Within RPA, on RPBE's structures, a (0001) slab of TaTi3C2 in R-3m is found to have an adsorption energy of CO in the RPA of -2.57 eV.
A (010) slab of WTiB in Cmcm (sites: 2) was studied in RPA, on RPBE's structures, where its adsorption energy of CO in the RPA equals -2.98 eV.